{"compound": "trigonal Cs2LiRhCl6", "space_group": "P-3m1", "method": "r2SCAN+rVV10", "average Bader charge of Cs [e]": 0.88, "average Bader charge of Li [e]": 0.91, "average Bader charge of Rh [e]": 1.00, "average Bader charge of Cl [e]": -0.61}
{"compound": "MgVZn6", "space_group": "P4/mmm", "method": "DFT-r2SCAN", "average Bader charge of Mg [e]": 1.58, "average Bader charge of V [e]": 0.83, "average Bader charge of Zn [e]": -0.40}
{"compound": "HfIr2Zn", "space_group": "Fm-3m", "method": "DFT-r2SCAN", "average Bader charge of Hf [e]": 1.84, "average Bader charge of Ir [e]": -1.17, "average Bader charge of Zn [e]": 0.50}
{"compound": "tetragonal VPt6Zn", "space_group": "P4/mmm", "method": "DFT-r2SCAN", "average Bader charge of V [e]": 1.45, "average Bader charge of Pt [e]": -0.37, "average Bader charge of Zn [e]": 0.77}
{"compound": "hexagonal NaSiBO4", "space_group": "P6_3", "method": "DFT-r2SCAN", "average Bader charge of Na [e]": 0.89, "average Bader charge of Si [e]": 3.33, "average Bader charge of B [e]": 2.46, "average Bader charge of O [e]": -1.67}
{"compound": "monoclinic Ag2Sc2US6", "space_group": "C2/m", "method": "DFT-r2SCAN", "average Bader charge of Ag [e]": 0.45, "average Bader charge of Sc [e]": 1.88, "average Bader charge of U [e]": 2.09, "average Bader charge of S [e]": -1.12}
{"compound": "monoclinic RbTlGeS3", "space_group": "C2/m", "method": "r2SCAN+rVV10", "average Bader charge of Rb [e]": 0.84, "average Bader charge of Tl [e]": 0.61, "average Bader charge of Ge [e]": 1.40, "average Bader charge of S [e]": -0.95}
{"compound": "monoclinic TlCaPS4", "space_group": "P2_1/m", "method": "r2SCAN+rVV10", "average Bader charge of Tl [e]": 0.69, "average Bader charge of Ca [e]": 1.55, "average Bader charge of P [e]": 1.58, "average Bader charge of S [e]": -0.96}
{"compound": "triclinic C16H18ClNO", "space_group": "P-1", "method": "r2SCAN+rVV10", "average Bader charge of C [e]": 0.14, "average Bader charge of H [e]": 0.03, "average Bader charge of O [e]": -1.20, "average Bader charge of N [e]": -1.32, "average Bader charge of Cl [e]": -0.28}
{"compound": "Sc2Pd4In3", "space_group": "P-3m1", "method": "DFT-r2SCAN", "average Bader charge of Sc [e]": 1.62, "average Bader charge of Pd [e]": -0.94, "average Bader charge of In [e]": 0.18}
{"compound": "Ba3In2WO9", "space_group": "Immm", "method": "DFT-r2SCAN", "average Bader charge of Ba [e]": 1.60, "average Bader charge of In [e]": 1.97, "average Bader charge of W [e]": 3.12, "average Bader charge of O [e]": -1.32}
{"compound": "CoPd", "space_group": "R-3m", "method": "DFT-r2SCAN", "average Bader charge of Co [e]": 0.30, "average Bader charge of Pd [e]": -0.30}